Calculated properties

[r²SCAN] HfNi3 in P63/mmc, r2SCAN structure: mean Fermi velocity = 4.10 ×10⁵ m/s
[RPBE on r²SCAN geometries] cubic Ir in Fm-3m, Ru_Ir at the ISF on the (111) plane (remark: not checked against measurements): segregation energy (on the site nearest the fault plane, negative if bound) = -0.069 eV
[PBEsol on r²SCAN geometries] TaSi2 in P6222, Ru on Ta's site at the stacking fault on (0001), with a shift of 1/6[2-1-10] (remark: not checked against measurements): segregation energy (on the site nearest the fault plane, negative if bound) = 0.226 eV, segregation energy (on the lowest site near the fault, negative if bound) = -0.218 eV
[r²SCAN+rVV10] monoclinic (P21/c) HfO2 with In on 6.25% of the cation sites and compensating vacancies on 1.56% of the O sites, stress-free, one quasi-random Hf30In2O63 cell: mean Born effective charge of In = 3.51 e, mean Born effective charge of Hf = 5.11 e, mean Born effective charge of O = -2.54 e
[HSE06 on r²SCAN geometries] amorphous In-Ga mixed oxide with a molar In-to-Ga ratio of 2:1, hydroxyl's H at interstitial H (charge +1) (remark: such values missed their lab check, which had only other elements; a learned potential made the glass; some sites include a lasting rearrangement of the glass): size of the quadrupole coupling C_Q of ²H (mean over 8 sites) = 0.215 MHz, size of the quadrupole coupling C_Q of ²H (lowest of 8 sites) = 0.156 MHz, size of the quadrupole coupling C_Q of ²H (highest of 8 sites) = 0.276 MHz, scatter (1σ) of the size of the quadrupole coupling C_Q of ²H (over 8 sites) = 0.045 MHz, size of the quadrupole coupling C_Q of ²H (mean over the 3 sites where its O is bonded to 3 In) = 0.216 MHz, size of the quadrupole coupling C_Q of ²H (mean over the 3 sites where its O is bonded to 1 In and 2 Ga) = 0.212 MHz
[harmonic transition-state theory on r²SCAN+rVV10//rev-vdW-DF2] Langmuir–Hinshelwood reaction between NH3* and I* giving NH2* and HI* on Si-terminated TiSi(210) (axis convention b < c < a) (remark: the same calculation in rev-vdW-DF2 missed its lab check on barriers; a lower minimum lies just before the saddle): log10 of the forward rate constant in s⁻¹ (200 °C, per site at unit coverages) = -4.8, log10 of the forward rate constant in s⁻¹ (300 °C, per site at unit coverages) = -1.7, log10 of the forward rate constant in s⁻¹ (400 °C, per site at unit coverages) = 0.5
[RPBE on rescaled rev-vdW-DF2 geometries] substitutional As at a site 3.0 Å below the Mo(100) surface (remark: the same calculation in rev-vdW-DF2 missed its lab check on pure metals): substitution energy (As taken from gaseous AsH3 minus 3/2 H2, Mo returned to solid Mo) = -0.05 eV, segregation energy (from the like site 4.6 Å deep, negative if this site is favored) = -0.51 eV
[r²SCAN+rVV10] BEt3 adsorbed on α-cristobalite SiO2(101) with 4.9 single silanols per nm², coverage 0.61 per nm², intact: deformation energy of the surface = 0.08 eV, deformation energy of the adsorbate = 0.14 eV, interaction energy of the deformed adsorbate and surface = -0.77 eV, nonlocal dispersion term of the adsorption energy = -0.37 eV
[RPBE] Si adatom on the Si-terminated (011) surface of MnP-type IrSi, ideal cut, lowest-energy termination (remark: the same calculation in r2SCAN missed its lab check on pure metals' adatoms; the perfect crystal would probably distort at 0 K; the crystal distorts easily, so it may depend on the cell; may not be converged with the cell's size): activation energy of diffusion, formation plus migration (along [100], stoichiometric crystal at 300 °C) = 2.10 eV, activation energy of diffusion, formation plus migration (across [100], stoichiometric crystal at 300 °C) = 1.24 eV
[PBEsol] aluminum cluster (n = 5) on a bare GaAs(110) substrate, lowest form found, unreacted with the surface (remark: the same calculation in r2SCAN+rVV10 missed its lab check; may include a change of the surface itself; the flat form isn't level): energy to detach one atom as an isolated adatom = 0.62 eV
[ωB97M-V//ωB97X-D3(BJ)] bimolecular gas-phase addition step BH3 + WO2Cl2 → WH(O)(BH2O)Cl2 (remark: not checked against measurements): transition-state enthalpy at 298 K (relative to the separated reactants, singlet path, step 2 of 2) = -77.8 kJ/mol
[HSE06 + Boltzmann transport with a constant mean free path] hexagonal Nb7Ru6B8 in P6/m, r2SCAN structure (remark: the same calculation in r2SCAN missed its lab check; a component's sign depends on the scattering that is assumed; so anisotropic that a polycrystal's value can lie far from the mean): ordinary weak-field Hall coefficient at 295 K (negative if electron-like) (field along a) = 3.31 ×10⁻¹⁰ m³/C, ordinary weak-field Hall coefficient at 295 K (negative if electron-like) (field along c) = -19.2 ×10⁻¹⁰ m³/C, ordinary weak-field Hall coefficient at 295 K (negative if electron-like) (averaged over directions) = -4.20 ×10⁻¹⁰ m³/C
[r²SCAN] indium solute at the Σ11[1-10](113) symmetrical tilt grain boundary in face-centered cubic copper, substituting for Cu 1.2 Å from the boundary plane, one solute atom per 0.85 nm² (remark: this method missed its lab check): segregation energy from a substitutional site in bulk Cu (negative if bound) = -0.21 eV
[harmonic transition-state theory on optB88-vdW//rev-vdW-DF2] the reaction Ta(HN(CH3)2)(N(CH3)2)(NH)* → Ta(N(CH3)2)(NH)* + HN(CH3)2* on N-terminated ε-TaN(10-11) (remark: the same calculation in rev-vdW-DF2 missed its lab check on barriers): log10 of the forward rate constant in s⁻¹ (200 °C) = 1.6, log10 of the forward rate constant in s⁻¹ (300 °C) = 4.0, log10 of the forward rate constant in s⁻¹ (400 °C) = 5.7, log10 of the backward rate constant in s⁻¹ (300 °C, per site at unit coverages) = 1.3
[HSE06] aluminum on the gallium site near the interface of a-HfO2 on a-InGa3Zn2O8, 3.0 Å into the amorphous InGa3Zn2O8 from interface 1 (remark: one site in one model; shallow levels aren't counted): stable charge across the gap of amorphous InGa3Zn2O8 = 0.00 e
[r²SCAN] amorphous In-Ga-Zn oxide (In:Ga:Zn = 2:1:1), In atom (bonded to 5 O; 3.61 Å from the defect) at an O vacancy (charge 0; the missing O was bonded to 4 In; nearest metals In at 1.7 Å, In at 1.9 Å, In at 2.4 Å, In at 2.7 Å and In at 3.6 Å) (remark: not checked against measurements; a learned potential made the glass; with the core hole its sign may differ): initial-state In 1s binding-energy shift (relative to its element's mean in the defect-free film) = -0.10 eV, initial-state In 1s binding-energy shift (relative to the same atom without the defect) = -0.10 eV
[r²SCAN] amorphous InGaZnO4 with a low mass density of 5.24 g cm⁻³, O atom (bonded to 1 In, 2 Ga and 1 Zn; 3.98 Å from the defect) at an O vacancy (charge 0; the missing O was bonded to 2 In and 2 Zn; nearest metals In at 1.8 Å, In at 2.2 Å, Zn at 2.5 Å and Zn at 2.6 Å) (remark: such values missed their lab check; a learned potential made the glass): quadrupole coupling C_Q of ¹⁷O = -2.36 MHz, field-gradient asymmetry η = 0.86
[rev-vdW-DF2] reaction 74/7 Ni2Si(s) + Ni(tmeda)Cl2(g) → 5/7 Ni31Si12(s) + 1/2 Si3N4(s) + 2 C(s) + 1/2 SiCl4(g) + 4 CH4(g), tmeda: tetramethylethylenediamine (remark: this method missed its lab check, putting depositions too far uphill): electronic reaction energy = -4.79 eV, reaction free energy with each gas at 1 bar (200 °C) = -7.53 eV, reaction free energy with each gas at 1 bar (300 °C) = -8.01 eV, reaction free energy with each gas at 1 bar (400 °C) = -8.48 eV
[RPBE//rev-vdW-DF2] H transfer from adsorbed SiHCl to the Mo/Si-terminated tetragonal MoSi2(110) surface to give SiCl* and H* (remark: not checked against measurements): reaction energy (each species adsorbed separately) = 0.07 eV
[transition-state theory on r²SCAN+rVV10] a-Si3N4 with 4.3 F/nm² and 4.3 NH/nm², reaction N-H* + HfCl4 → N-HfCl3* + HCl, 1.16 nm² cell, gas at 10 Pa (remark: this method missed its lab check on sticking probabilities; its edge-sharing tetrahedra may be unusually reactive; one patch of a glass that a learned potential made; the slab has a lower form; with estimated vibrations): log10 of the net rate per site in s⁻¹, ignoring competing reactions (150 °C) = -2.3, log10 of the net rate per site in s⁻¹, ignoring competing reactions (250 °C) = -1.8, log10 of the net rate per site in s⁻¹, ignoring competing reactions (350 °C) = -1.5, log10 of the net rate per site in s⁻¹, ignoring competing reactions (450 °C) = -1.2
[PBEsol (partly with r²SCAN force constants) + T-matrix and Boltzmann transport] alpha-Al2O3, vacancy on the Al sublattice, charge -3, no free-carrier scattering, 1e20 defects/cm³, 300 K, relaxation-time approximation (remark: the same calculation in r2SCAN missed its lab check on dopants that give free carriers; the defect's scattering is probably a little low; the change in the bonds probably reaches beyond the atoms calculated; a lower structure may have been missed; this charge state may not be the stable one): phonon frequency (below which 50% of the heat is carried) = 3.8 THz, phonon mean free path (below which 50% of the heat is carried) = 58 nm
[ωB97M-V//ωB97X-D3(BJ)] the gas-phase ion-pair formation e⁻ + Co(CO)(NO)(OH2) → Co(CO)(NO)⁻ + H2O⁺ + e⁻ (remark: not checked against measurements; spin-contaminated): thermochemical threshold energy at 0 K = 11.71 eV
[r²SCAN on r²SCAN+rVV10 geometries] bare (010) surface of NiSi (space group Pnma, b < a and b < c), surface Ni atom (bonded to 4 Si, and to S of the adsorbate; 0.2 Å above the adsorbate-free surface's top heavy atom) beside reacted SF6 (split into F3S (on Ni) and 3 × F (on Si)), coverage 0.89 per nm² (remark: the thin slab distorts; the surface is metastable, as it has a lower form; other products may be lower): Bader charge of Ni (ground state) = -0.30 e, Bader charge of Ni (with the core hole, counting its charge) = -0.02 e
[transition-state theory on optB88-vdW//r²SCAN+rVV10] bare W(110), reaction Mo(cht)(CO)3 → C10H7MoO3* + H* (by C-H scission; Mo(cht)(CO)3 = tricarbonyl(cycloheptatriene)molybdenum) at a full inhibitor layer of trimethoxy(propyl)silane (bound by Si(nPr)(OMe)3 → SiC5H13O2* + CH2O* + ½ H2; 2.0 per nm²), 1.48 nm² cell, gas at 10 Pa (remark: not checked against measurements; an unconfirmed saddle; the inhibitors move aside, over an unknown barrier; with estimated vibrations): log10 of the rate constant of the reaction from the adsorbed state in s⁻¹ (250 °C) = -9.6